PBEsol gives K2NaGeOF5 (I4mm) a hole conductivity effective mass (directional harmonic mean) of 2.474 m0.
LDA gives Ge4H6Cl10Si4 (P-1, #2) (remark: doubtful) a hole conductivity effective mass (directional harmonic mean) of 2.471 m0.
mBJ gives Ag3AsSe3 (R3c, #161) a hole conductivity effective mass (directional harmonic mean) of 0.458 m0.
rVV10 gives CS2 (P42/mnm, #136) (remark: doubtful) a hole conductivity effective mass (directional harmonic mean) of 1.029 m0.
rVV10+U gives Li2UO4 (I4/mmm, #139) (remark: doubtful) a hole conductivity effective mass (directional harmonic mean) of 5.751 m0.
PBEsol gives Cs3RbOI2 (Immm, #71) (remark: doubtful) a hole conductivity effective mass (directional harmonic mean) of 0.981 m0.
PBEsol predicts that ZnGaNO (Pca21, #29) has a hole conductivity effective mass (directional harmonic mean) of 0.537 m0.
LAK predicts that TlSr2BiO5 (Immm) has a hole conductivity effective mass (directional harmonic mean) of 1.179 m0.
SOGGA predicts that SrLi2SiTe4 (I222, #23) has a hole conductivity effective mass (directional harmonic mean) of 0.397 m0, a VRH shear modulus G of 14.09 GPa, a Young's modulus (Voigt–Reuss–Hill average) of 36.54 GPa, a Poisson's ratio (Voigt–Reuss–Hill average) of 0.296 and a polycrystalline longitudinal sound velocity of 3.230 km s⁻¹.
PBEsol gives Al2TeO6 (P-31m) (+3% biaxial strain in the (11-20) plane, other dimensions held) a hole conductivity effective mass (directional harmonic mean) of 0.694 m0, a strain-induced change in total energy of 26.71 meV per atom and a mean in-plane stress σ_∥ (positive = tensile) of 14.59 GPa.
rVV10 gives C9H8BrNO2 (P-1, #2) (at 6 GPa) a hole conductivity effective mass (directional harmonic mean) of 0.782 m0.
vdW-DF-cx predicts that TeAsBr (P21/m, #11) has a hole conductivity effective mass (directional harmonic mean) of 0.898 m0, a VRH shear modulus G of 15.16 GPa, a Young's modulus (Voigt–Reuss–Hill average) of 38.87 GPa, a relative energy E_rel (reference: C2/m structure) of -5.22 meV per atom and a Poisson's ratio (Voigt–Reuss–Hill average) of 0.282.
r²SCAN gives Pb7Se3Te4 (R-3m, #166) (+1.6% uniaxial strain along [0001]) a hole conductivity effective mass (directional harmonic mean) of 0.136 m0, a strain-induced change in total energy of 1.107 meV per atom and an applied uniaxial stress (σ > 0 for tension) of 0.709 GPa.
HSE06 gives C12H28NiP2Se4 (P21/c) (at 1.5 GPa) (remark: doubtful) a hole conductivity effective mass (directional harmonic mean) of 4.320 m0.
PBEsol predicts that Mg2Zn3Se3Te2 (R3m, #160) (at 1 GPa) has a hole conductivity effective mass (directional harmonic mean) of 0.306 m0.
r2SCAN+rVV10 predicts that SnSi5C6 (R3, #146) (-2% uniaxial strain along [0001]) has a hole conductivity effective mass (directional harmonic mean) of 0.753 m0.